Q: What does r²SCAN give for NaPuO2 (C2/c)?
A: The cell volume per atom is 15 Å³/atom.

Q: What does r²SCAN give for Ac2Ta2O7Cl2 (C2/m)?
A: The cell volume per atom is 16 Å³/atom.

Q: What does r²SCAN give for Ba2YF7 (C2/c)?
A: The cell volume per atom is 15 Å³/atom.

Q: What does r²SCAN+rVV10 give for CsSrBi (P4/nmm)?
A: The cell volume per atom is 49 Å³/atom.